Formula & Space group & Theory & L* (CIELAB colour) & a* & b* value & CIELAB chroma C* \\
\hline
Y2Pt4GaAl3 & P-4m2 & r2SCAN meta-GGA & 80 & 0.00 & 13 & 13 \\
monoclinic BiGaCa$_2$P & No. 11 & r²SCAN+rVV10 & 66 & 1 & 0.00 & 1 \\
hexagonal Ga$_5$InSrBa$_4$ & No. 187 & r2SCAN meta-GGA & 75 & 0.00 & 1 & 1 \\
rhombohedral Ga$_2$MgSr$_4$ & No. 166 & r2SCAN meta-GGA & 77 & -2 & -5 & 6 \\
SrLa3Ru & Pm-3m & r2SCAN meta-GGA & 76 & -3 & -2 & 3 \\
SrRh6SiBi3 & P-6m2 & r2SCAN meta-GGA & 79 & 0.00 & 0.00 & 1 \\
tetragonal AgNiLa$_2$C & No. 123 & r2SCAN meta-GGA & 79 & -9 & 8 & 12 \\
tetragonal BiPtBa$_2$N & No. 123 & r²SCAN+rVV10 & 73 & -2 & 10 & 11 \\
NaYB12 & Fm-3m & r2SCAN meta-GGA & 65 & -4 & -3 & 5 \\
cubic Fe$_4$HfMg & No. 216 & r2SCAN meta-GGA & 79 & -1 & 7 & 8 \\
tetragonal Ga$_2$Cu$_9$Y & No. 141 & r2SCAN meta-GGA & 83 & 4 & 7 & 8 \\
monoclinic Y$_3$Se$_4$ & No. 12 & r²SCAN+rVV10 & 45 & -2 & -14 & 14 \\